Task: estimate the r2SCAN result for Mg at the Σ13 (431)[-111] symmetric tilt grain boundary in bcc Mo (substituting for Mo 2.3 Å from the boundary plane, one solute atom per 1.01 nm²) (remark: this method missed its lab check).
Answer: segregation energy relative to a substitutional site in bulk Mo (negative = favorable segregation) 0.05 eV

Task: estimate the r2SCAN result for Re at the coincidence interface of Mo(110) with N-terminated TiN(111) (one solute atom per 0.98 nm², matched at 14:13 surface cells, rotated by 0.8°, TiN strained by 0.2% and -2.7%) (remark: not checked against measurements; an idealized interface, with no sites tried inside the TiN).
Answer: segregation energy at the preferred site with respect to the substitutional position in bulk Mo (negative = exothermic) -0.23 eV